Calculations on NiCuSi in #194 with DFT-r2SCAN yield an average Bader charge of Ni of -0.49 e, an average Bader charge of Cu of 0.12 e and an average Bader charge of Si of 0.37 e.
With DFT-r2SCAN, we obtain for Sc8P3Te4Se in #166 an average Bader charge of Sc of 1.61 e, an average Bader charge of P of -2.03 e, an average Bader charge of Te of -1.31 e and an average Bader charge of Se of -1.53 e.